ζ-dimanganese nitride (Pbcn); r²SCAN; cell volume per atom: 11 A^3/atom
Ca4NdO(BO3)3 (Cm); r2SCAN+rVV10; cell volume per atom: 13 A^3/atom
CsAsTe2 (P21/c); r2SCAN+rVV10; shear modulus: 8 GPa; Young's modulus (Y): 21 GPa
Be2Ge2AsP3 (C2); r2SCAN+rVV10; formation energy from the elements: -0.3 eV atom⁻¹
YTaC2 (R-3m); r²SCAN; pressure derivative of the highest zone-centre vibrational frequency: 3.52 cm⁻¹ per GPa; Grüneisen parameter γ of the highest Γ-point mode: 1.13; pressure slope dν/dP of the highest-wavenumber Raman band: 3.52 cm⁻¹ per GPa; lowest Grüneisen coefficient of Brillouin-zone-centre vibrations with frequencies exceeding 50 cm⁻¹: 1.13; bulk modulus under hydrostatic pressure: 220 GPa; ω_max(Γ) without LO-TO splitting: 688 1/cm
NdMgBi2 (P4/nmm), no spin; r2SCAN+rVV10; formation energy from the elements: -0.7 eV atom⁻¹
K3SbTe3 (P213); r²SCAN; formation energy from the elements: -1.0 eV atom⁻¹
BaLa2O2 (P-3m1), (01-12) surface; r²SCAN; E_surf: 0.3 J/m2
MgB4 (Pnma); r²SCAN; aa component of the lattice thermal conductivity tensor at room temperature (BTE with r2SCAN force constants): 11.78 W m-1 K-1; component of the lattice thermal conductivity tensor along b at room temperature (DFT-r2SCAN, BTE): 17.07 W m-1 K-1; κ_L,c(300 K) from DFT (r2SCAN) + phonon BTE: 12.71 W m-1 K-1; Λ_50 at room temperature (phonon BTE, r2SCAN): 25.5 nm; average lattice thermal conductivity κ_L at room temperature without isotope scattering (Boltzmann transport equation, r2SCAN): 15.01 W m-1 K-1; four-phonon scattering fraction for heat-carrying modes at room temperature from the Boltzmann transport equation with r2SCAN: 10.3 %
VFe3Al2(11-22) surface (P-3m1); r²SCAN; E_surf: 2.5 J/m2
Zr2ZnC (Cmcm); r²SCAN; electron–phonon coupling constant times mean square phonon energy (r2SCAN, including any spin–orbit correction): 348 meV²; α²F-weighted log-average phonon energy from r2SCAN, including any correction for SOC: 20.4 meV
ZrSnF6 (Cmme); r2SCAN+rVV10; crystal density: 4.88 g/cc; decomposition energy (negative if stable): 7 meV per atom; atomisation energy per atom: 5.31 eV atom⁻¹ [experiment: ZrSnF6 (phase not stated): density = 4.21 g/cm³ (298 K)]
Sr3InP3 (Pnma); Boltzmann equation in r2SCAN+rVV10; ratio of coherence conductivity κ_c to total lattice thermal conductivity κ_L at room temperature (BTE with the r2SCAN functional): 8.87 %; lattice thermal conductivity anisotropy ratio κ_max/κ_min at room temperature (BTE, r2SCAN): 2.35; lowest principal lattice thermal conductivity at room temperature from the phonon Boltzmann equation with r2SCAN force constants: 1.41 W m-1 K-1; average frequency-normalised phonon linewidth at room temperature (Boltzmann transport, r2SCAN): 1.79 %; direction-averaged lattice contribution to the thermal conductivity at room temperature from Boltzmann transport theory at the r2SCAN level: 2.13 W m-1 K-1
GaSiO3 (P-31m); DD-RSH-CAM with spin-orbit coupling; calculated band gap E_g: 6.9 eV
InSbTe3 (R3m); strained cells' levels (r2SCAN, without spin-orbit coupling); deformation potential constant E_1 for electrons: 1.5 eV
Nb5GaSb2 (I4/mcm), (111) surface; r²SCAN; E_surf: 1.8 J/m2
L21 Co2FeGe; r²SCAN; cell volume per atom: 12 A^3/atom
ZrFeAl (Amm2); r²SCAN (remark: the magnetic order is undecided); net magnetic moment μ: 0.2 μ_B/atom
Cd4TeSeS2(103) surface (I-42m); r²SCAN; E_surf: 0.5 J/m2
calcite-type scandium borate (R-3c), wavelength: 150, thickness: 2000, diameter: 50, bias: 3, gap: HSE06, bands: semilocal; HSE06, without spin-orbit coupling; calculated absorber energy bandgap (E_g) in the photodiode: 6.30 eV
ErUPt6 (P4/mmm); r2SCAN+rVV10; average 400–700 nm optical absorption per particle volume for a small spherical nanoparticle in water: 6.1 μm² per μm³
ZnSc6S4 (Cmcm); r²SCAN; intrinsic London penetration depth from r²SCAN, with any correction for spin-orbit coupling: 92 nm; clean-limit coherence length (r2SCAN, with any SOC correction): 652 nm; electron–phonon coupling constant times mean square phonon energy (r2SCAN, including any spin–orbit correction): 221 meV²; ω_log: 19.3 meV
Li2TiCl6 (P-31m); r2SCAN+rVV10; interband spacing to the next-higher band at the electron band edge: 0.15 eV; minimum energy spacing between the highest and second-highest valence bands near the band edge: 0.07 eV; minimum eigenvalue of the hole effective-mass tensor: 0.65 m_0; highest hole effective mass in any crystal direction: 5.35 m_0; splitting between the spin-up and spin-down valence band maxima: 0.00 eV; separation ΔE between the top valence band and the next lower band at the hole band edge: 0.18 eV
MnFe2Co (I4/mmm); r2SCAN, with independent particles; k (film, λ = 193 nm): 1.96; film n at 193 nm: 1.04; thickness giving an optical density (OD) of 3 at a wavelength of 193 nm: 57 nm